Simulation summary

- Ti-Ru compound Ti₄Ru (R3̄m), (112̄0) facet, thickness t = 8.8 Å: vdW-DF average DOS within approximately ±0.2 eV of the Fermi level 1.317 states/eV per atom